Calculated properties

formula  system  theory  remark  result
otherwise clean (2×4)-reconstructed (001) surface of InP with mixed dimers  reaction CH3* + H* → CH4(g) (recombinative desorption) at the two atoms of one dimer (In-CH3 and P-H), 2.77 nm² cell  RPBE//r2SCAN+rVV10  r2SCAN+rVV10 missed its lab check on barriers  E_a 1.57 eV; reverse activation barrier measured from the adsorbed final state 1.93 eV
amorphous Al2O3 surface bearing 7.2 OH groups per nm²  reaction O-H* + Ru(EtCp)2 → O-Ru(EtCp)* + EtCpH (Ru(EtCp)2 = bis(ethylcyclopentadienyl)ruthenium) at a full inhibitor layer of acetic acid (bound by AcOH + OH* → C2H3O2* + H2O; 5.4 per nm²), 1.11 nm² cell  r2SCAN+rVV10  not checked against measurements; crowded by its periodic images; from a constrained structure, not a true saddle; one patch of a glass that a learned potential made; the reference layer relaxed to a lower form; the slab has a lower form  activation barrier relative to the adsorbed state 6.27 eV
amorphous SiO2 surface bearing 4.1 OH groups per nm²  reaction O-H* + Ru(EtCp)(NC4H4) → O-Ru(EtCp)* + pyrrole (Ru(EtCp)(NC4H4) = (ethylcyclopentadienyl)(pyrrolyl)ruthenium), 1.45 nm² cell  ωB97M-V//r2SCAN+rVV10  r2SCAN+rVV10 missed its lab check on barriers; a lower path may exist; one patch of a glass that a learned potential made; the slab has a lower form  activation barrier relative to the adsorbed state 1.16 eV; E_TS − E(separated reactants) -0.33 eV
non-crystalline Si3N4 with 4.3 surface NH2 and 4.3 surface NH per square nanometer  reaction [C2H3O2]* + Mo(C6H6)2 → [C2H3O2]Mo(C6H6)* + C6H6 at a full inhibitor layer of acetic acid (bound by AcOH + NH2* → C2H3O2* + NH3; 4.3 per nm²), less one molecule per cell,, 1.16 nm² cell  HSE06-D3(BJ)//r2SCAN+rVV10  not checked against measurements; from a constrained structure, not a true saddle; its edge-sharing tetrahedra may be unusually reactive; one patch of a glass that a learned potential made; the slab has a lower form; the true top may be higher  activation barrier relative to the adsorbed state 0.75 eV
amorphous Ta2O5 surface bearing 4.7 OH groups per nm²  reaction O-[C3H9Si]* + Ru(EtCp)2 → O-Ru(EtCp)* + [C3H9Si]EtCp (Ru(EtCp)2 = bis(ethylcyclopentadienyl)ruthenium) at a full inhibitor layer of (dimethylamino)trimethylsilane (bound by SiMe3(NMe2) + H* → SiC3H9* + C2H7N; 3.9 per nm²), less one molecule per cell,, 1.27 nm² cell  optB88-vdW//r2SCAN+rVV10  not checked against measurements; a higher saddle may lie on the way; crowded by its periodic images; from a constrained structure, not a true saddle; one patch of a glass that a learned potential made; the slab has a lower form  activation barrier relative to the adsorbed state 3.08 eV
Cl-covered Si(001)-(2×1) whose reaction site has one C atom directly underneath  reaction GeH4(g) + Cl* → H* + GeH3Cl(g) (exchange with a surface group; the two bonds swap partners) at a surface Si atom, 2.36 nm² cell  RPBE//r2SCAN+rVV10  not checked against measurements  E_a from the adsorbed state 2.08 eV; saddle-point energy relative to the separated reactants 2.16 eV; reverse activation barrier measured from the adsorbed final state 2.15 eV; overall activation energy, largest rise from any state to a later one, with desorption included 2.16 eV
amorphous HfO2 surface bearing 6.7 OH groups per nm²  reaction O-H* + InMe3 → O-InMe2* + CH4 (InMe3 = trimethylindium), 1.19 nm² cell  HSE06-D3(BJ)//r2SCAN+rVV10  r2SCAN+rVV10 missed its lab check on barriers; one patch of a glass that a learned potential made  activation barrier relative to the adsorbed state 0.54 eV; E_TS − E(separated reactants) -0.84 eV
F-terminated Si0.5Ge0.5(100)-(2×1) surface with one F per dimer atom  etch step (*Ge)2(*SiF)GeF → the surface without it + GeF2(g) (GeF2 leaving, with its neighbour's F), 1.22 nm² cell  RPBE//r2SCAN+rVV10  r2SCAN+rVV10 missed its lab check on barriers; for the first to leave a perfect terrace; one random arrangement of the alloy  E_a 3.77 eV; reverse barrier height referenced to an intermediate 0.74 eV; overall energy barrier, desorption included (largest energy rise from any state to any later state) 3.77 eV
hydrogenated a-SiCN containing 39 atom % H (Si36N22C28H54 supercell)  reaction Si-N + HBr → Si-Br + H-N of one molecule with one Si-N bond, at one 1.77 Å bond picked as typical, with the attacked Si bonded to 3 N and 1 C, and the leaving N to 3 Si at angles of 118° and 122° to the bond  PBE0-D3(BJ) on r2SCAN+rVV10 geometries  barely checked against measurements; the glass is a bond-switching model; probably about 0.2 eV too low, to judge by coupled cluster on molecules; the highest of 2 saddles; the molecule is no longer intact at the start  barrier height from the molecule's lowest-energy configuration adjacent to the bond 0.84 eV
Pt(111), with a quarter layer of O in fcc hollows (2×2)  reaction Ru(dmbd)(CO)3 → Ru(dmbd)(CO)2* + CO* (dissociative adsorption; dmbd = 2,3-dimethylbutadiene), 1.07 nm² cell  rev-vdW-DF2//r2SCAN+rVV10  r2SCAN+rVV10 missed its lab check on barriers; a barrierless path may exist  E_a from the adsorbed state 0.31 eV; saddle-point energy relative to the separated reactants -0.92 eV; reverse activation energy 0.81 eV; E_a,overall (largest energy increase from any state to a later one) 0.31 eV
W(110) with 8.0 O/nm² on the terrace  etch step *WO + *O → WO2(g) (the W is an adatom, and takes O from the terrace), 1.13 nm² cell  rev-vdW-DF2//r2SCAN+rVV10  not checked against measurements  E_a 0.32 eV; reverse reaction barrier with the products still adsorbed 0.21 eV; overall energy barrier, desorption included (largest energy rise from any state to any later state) 5.15 eV
bare cubic TaN(100), distorted  reaction BuPO3H2 → O2P(OH)Bu* + H* (by O-H scission, on the surface's metal atoms; BuPO3H2 = butylphosphonic acid), 1.54 nm² cell  optB88-vdW//r2SCAN+rVV10  r2SCAN+rVV10 missed its lab check on barriers; a structure isn't fully relaxed; its electronic state is in doubt; the adsorbed molecule has all but reacted; the ideal slab's distortion is peculiar to this cell  activation barrier relative to the adsorbed state 0.77 eV
amorphous organosilica (SiCOH) with a quarter of its siloxane linkages replaced by Si-CH2-Si (represented by Si32C16O48H32)  reaction Si-O + HCl → Si-Cl + H-O of one molecule with one Si-O bond, at the bond with the lowest transition state found  r2SCAN on r2SCAN+rVV10 geometries  barely checked against measurements; the glass is a bond-switching model; probably about 0.2 eV too low, to judge by coupled cluster on molecules; the attacked bond doesn't fully break  barrier height from the molecule's lowest-energy configuration adjacent to the bond 1.37 eV
hydroxylated m-ZrO2(-111) (4.5 bridging OH nm⁻²)  reaction O-H* + Ti(NMe2)4 → O-Ti(NMe2)3* + HNMe2 (first ligand exchange), 1.33 nm² cell  r2SCAN+rVV10  this method missed its lab check on barriers  E_a from the adsorbed state 0.19 eV; saddle-point energy relative to the separated reactants -1.55 eV; reverse activation barrier measured from the adsorbed final state 0.23 eV; overall activation energy, largest rise from any state to a later one, with desorption included 0.19 eV
hydrogen-passivated Si(100)-2×1 surface with one hydrogen atom on each dimer atom  etch step (*Si)2(*SiH)SnF + HF(g) + H2O(g) → (*Si)2SnF2 + *SiH2 + H2O(g) (HF breaking the Sn-Si dimer bond, with H2O as the proton's relay; Sn in place of the reacting Si atom), 1.18 nm² cell  HSE06-D3(BJ)//r2SCAN+rVV10  r2SCAN+rVV10 missed its lab check on barriers  E_a (from the adsorbed state) 1.46 eV; relative TS energy (separated reactants = 0) 0.47 eV; E(TS) − E(adsorbed products) 1.20 eV
(111)-oriented copper with a clean surface  etch step CF4(g) → CF3 (on 1 Cu) + F (on 3 Cu) (CF4 breaking its C-F bond), 0.88 nm² cell  r2SCAN+rVV10  not checked against measurements  E_a from the adsorbed state 1.86 eV; transition-state energy vs. reactants at infinite separation 1.66 eV; reverse activation energy 1.82 eV; E_a,overall (largest rise from any state to a later one) 1.86 eV
clean (0001) facet of Ru  reaction C7H5O* + H2O → benzaldehyde + OH* at a full inhibitor layer of benzaldehyde (bound by benzaldehyde → C7H5O* + ½ H2; 2.5 per nm²), 1.57 nm² cell  r2SCAN+rVV10  this method missed its lab check on layers' densities and losses; includes a rearrangement of the surface  activation barrier relative to the adsorbed state 1.28 eV
otherwise clean InN(10-10) surface  reaction Mg(C5H5)2(g) + NH2* → NH(MgC5H5)* + C5H6(g) (exchange with a surface group; the two bonds swap partners) at a surface In atom, a neighbouring N bears H, 1.61 nm² cell  RPBE//r2SCAN+rVV10  not checked against measurements; a higher saddle may lie on the way; a lower path may exist; the saddle covers only a later part of the step; the surface rearranged as it relaxed  activation energy from the start of the reaction path 1.96 eV; saddle-point energy relative to the separated reactants 1.33 eV; reverse activation barrier measured from the adsorbed final state 1.19 eV
AlN(0001) with three NH2 and one NH3 per four surface Al atoms  reaction N-H* + Ru(dmpd)2 → N-Ru(dmpd)* + Hdmpd (Ru(dmpd)2 = bis(2,4-dimethylpentadienyl)ruthenium), 1.00 nm² cell  ωB97M-V//r2SCAN+rVV10  r2SCAN+rVV10 missed its lab check on barriers; a lower path may exist; the polar slab has an unscreened field  activation barrier relative to the adsorbed state 2.83 eV; E_TS − E(separated reactants) 1.98 eV
otherwise H-covered Si(001)-2×1, with one Sn atom just under the site  reaction Cl* + H* → HCl(g) (recombinative desorption) at the two atoms of one dimer (Si-Cl and Si-H), 2.36 nm² cell  HSE06-D3(BJ)//r2SCAN+rVV10  r2SCAN+rVV10 missed its lab check on barriers; no saddle was found  E_a 2.93 eV
bare GaP (001) slab with a mixed-dimer 2×4 reconstruction  reaction SiH4(g) → SiH3* + H* (dissociative adsorption; SiH3 goes to the P atom and H to the Ga atom) at the two atoms of one dimer (bare Ga and bare P), 2.36 nm² cell  r2SCAN+rVV10  this method missed its lab check on barriers  E_a from the adsorbed state 0.59 eV; saddle-point energy relative to the separated reactants 0.34 eV; reverse activation energy 1.26 eV; E_a,overall (largest energy increase from any state to a later one) 0.59 eV
amorphous TiO2 surface bearing 4.1 OH groups per nm²  reaction O-H* + Ru(C6H6)(chd) → O-Ru(chd)(C6H6·H)* (Ru(C6H6)(chd) = (benzene)(1,3-cyclohexadiene)ruthenium), 1.46 nm² cell  r2SCAN+rVV10  this method missed its lab check on barriers; a lower path may exist; one patch of a glass that a learned potential made  activation barrier relative to the adsorbed state 1.37 eV; E_TS − E(separated reactants) 0.25 eV
Ge(001)-2×1:H (otherwise fully H-covered) at −1.5% in-plane strain  reaction Cl* + H* → HCl(g) (recombinative desorption; both atoms leave one Ge atom) with both atoms from the first of two neighbouring top atoms that aren't dimerised (GeH-Cl and GeH-H), 2.48 nm² cell  RPBE//r2SCAN+rVV10  r2SCAN+rVV10 missed its lab check on barriers  E_a 1.59 eV; reverse activation barrier measured from the adsorbed final state 0.83 eV
otherwise clean Ge(001)-(2×1) surface  reaction H* + H* → H2(g) (recombinative desorption) at neighbouring atoms of two dimers in one row (Ge-H and Sn-H), 2.56 nm² cell  RPBE//r2SCAN+rVV10  r2SCAN+rVV10 missed its lab check on barriers  E_a 1.06 eV; reverse activation barrier measured from the adsorbed final state 0.81 eV
hydroxylated MgO(111) at a bridging OH density of 13.1 nm⁻²  reaction O-H* + HfCl4 → O-HfCl3* + HCl (first ligand exchange), 0.91 nm² cell  RPBE//r2SCAN+rVV10  r2SCAN+rVV10 missed its lab check on barriers  E_a from the adsorbed state 0.45 eV; saddle-point energy relative to the separated reactants -0.21 eV; reverse activation barrier measured from the adsorbed final state 0.72 eV